formula  case  theory  remark  result
4H-SiC  Mn on C's site, 4H polytype, quasi-cubic (k) C site, charge +2, 3 unpaired electrons, Mn relaxed off the site, like an interstitial beside a vacancy, no free-carrier scattering, 1e20 defects/cm³  PBEsol (partly with r2SCAN force constants) + T-matrix and Boltzmann transport  the same calculation in r2SCAN missed its lab check on dopants that give free carriers; the defect's scattering is probably a little low; leaves out scattering by the defect's spin or reorientation; from a small supercell, whose images affect the defect strongly  mean phonon relaxation rate due to defect scattering at 2 THz 1.6 ns⁻¹; mean phonon relaxation rate due to defect scattering at 3 THz 52 ns⁻¹; mean phonon relaxation rate due to defect scattering at 4 THz 97 ns⁻¹; mean phonon relaxation rate due to defect scattering at 6 THz 200 ns⁻¹; mean phonon relaxation rate due to defect scattering at 8 THz 200 ns⁻¹; mean phonon relaxation rate due to defect scattering at 12 THz 180 ns⁻¹
corundum-type Ga2O3  point defect Zr_Ga, q = +1, defect density 1×10²⁰ cm⁻³, without phonon-carrier scattering  HSE06 (partly with r2SCAN force constants) + T-matrix and Boltzmann transport  the same calculation in r2SCAN missed its lab check on dopants that give free carriers; the defect's scattering is probably a little low  mean phonon relaxation rate due to defect scattering at 1.5 THz 0.49 ns⁻¹; mean phonon relaxation rate due to defect scattering at 2 THz 1.9 ns⁻¹; mean phonon relaxation rate due to defect scattering at 3 THz 25 ns⁻¹; mean phonon relaxation rate due to defect scattering at 4 THz 70 ns⁻¹; mean phonon relaxation rate due to defect scattering at 6 THz 35 ns⁻¹; mean phonon relaxation rate due to defect scattering at 8 THz 90 ns⁻¹